First-principles data

We ran DD-r2SCANH on YGaCO [No. 166] (-1.5% axial strain in the [1-100] direction) and found that its theoretical Eg is 1.70 eV.

We ran r2SCAN meta-GGA on V4GaSnC2 [No. 187] and found that its V/N is 12.5 Å^3/atom.

When SrTaP2O8 [No. 12] (ε_biax = +2% in the (001) plane, all other strains zero) is calculated with HSE06 hybrid DFT, the electronic density of states near the Fermi level (within about 0.4 eV) is 0.168 states/eV per atom, the strain energy is 6.099 meV atom⁻¹ and the mean in-plane normal stress in the tension-positive convention is 3.390 GPa.

We ran r2SCAN meta-GGA on Ba3CuN2O [No. 123] and found that its V/N is 21.3 Å^3/atom.

We ran PBEsol+DMFT on Zr3Ti5N4 [No. 44] and found that its largest lasting magnetic moment of any d shell in the paramagnetic regime is 0.099 Bohr magnetons, its maximum short-time (τ = 0) d-shell moment is 1.544 Bohr magnetons and its effective mass enhancement is 1.134.

We ran DFT (PBEsol) on In3GaP4 [No. 25] (remark: without LO-TO splitting) and found that its highest-frequency Γ mode without LO–TO splitting is 350 cm-1.

When V2Nb2CN3 [No. 38] is calculated with BEEF-vdW (remark: doubtful: it includes the strain energy of another functional's geometry), the enthalpy of formation is -0.82 eV/atom.

We ran PET-MAD-S 1.6 (machine-learned potential) on BaAuIn3 [I4mm] (+2% biaxial strain in the (110) plane) and found that its wavenumber of the lowest-lying optical phonon at the Brillouin zone centre (negative if imaginary) is 46.05 cm-1.

We ran DFT-LDA on Ag2CuSbTe4 [No. 121] and found that its V/N is 30.1 Å^3/atom.

We ran DFT (PBEsol) on LiSr2AgAs2 [P-6m2] and found that its single-crystal elastic constant C33 is 65.59 GPa, its single-crystal elastic constant C44 is 33.42 GPa, its νH is 0.213, its speed of sound (longitudinal, polycrystalline) is 4.352 km/s, its polycrystalline shear wave velocity is 2.629 km/s and its Debye temperature derived from elastic moduli is 301.6 K.

We ran revTPSS on BaRu2SiP [No. 107] and found that its enthalpy of formation is -0.76 eV/atom.

We ran DFT (PBEsol) on MgGa2Se2Te2 [No. 1] and found that its bulk elastic modulus is 31 GPa.

When Ge3Si2C3 [No. 42] is calculated with HISS, the theoretical Eg is 1.25 eV.

We ran rVV10 on Ga2TeS [No. 186] (+2.4% (0001) biaxial strain) (remark: without LO-TO splitting) and found that its highest-frequency Γ mode without LO–TO splitting is 271 cm-1.

We ran r2SCAN meta-GGA on Rb2TaSI5 [I4mm] (on the lattice of Rb2TaSBr5) (remark: without LO-TO splitting) and found that its highest-frequency Γ mode without LO–TO splitting is 483 cm-1.

We ran r2SCAN+rVV10 on Ga2S2Te [No. 160] and found that its theoretical Eg is 0.00 eV.

We ran HSE06 hybrid DFT on Sc4HfTiIr6 [No. 12] and found that its enthalpy of formation is -1.15 eV/atom.

When MgTlI3 [P21/m] is calculated with rVV10, the polycrystalline shear wave velocity is 1.128 km/s and the Debye temperature derived from elastic moduli is 112.7 K.

When Ta2AuAl [No. 123] is calculated with r2SCAN meta-GGA, the in-plane ρ0 × λ (⊥ c) is 9.435 10⁻¹⁶ Ω m² and the ρλ along the c-axis is 44.59 10⁻¹⁶ Ω m².

When InAl3P2As2 [No. 25] is calculated with DFT (PBEsol), the wavenumber of the lowest-lying optical phonon at the Brillouin zone centre (negative if imaginary) is 61.01 cm-1, the average κL at 300 K is 22.35 W m-1 K-1 and the mean phonon thermal conductivity κph at 300 K, excluding phonon-isotope scattering is 22.38 W m-1 K-1.

We ran SOGGA on cubic zinc selenide (+1.5% axial strain in the [001] direction) (remark: doubtful) and found that its εs is 10.2. As measured, unstrained ZnSe (zincblende, F-43m) has a static permittivity of 9.2.

When RbCd4P2Sb [No. 166] is calculated with DFT (PBEsol), the theoretical Eg is 0.00 eV.

We ran rVV10 on HfIn2 [No. 123] and found that its electronic density of states near the Fermi level (within about 0.2 eV) is 0.696 states/eV per atom and its ⟨vF⟩ is 5.170 10⁵ m/s.

We ran r2SCAN+SOC on Ca4N2HI [R-3m] and found that its theoretical lowest direct band-gap energy E_dir is 2.643 eV.